| Compound | Space group | Case | Theory | Workfunction [eV] |
|---|---|---|---|---|
| Ge1 N1 V3 (1 1 0) | Cmcm | d$_{slab}$ = 8.6 Å | r2SCAN | 3.87 |
| ordered Ta$_{0.5}$Nb$_{0.5}$N (1 0 0) | Imm2 | d$_{slab}$ = 7.4 Å | PBE | 4.23 |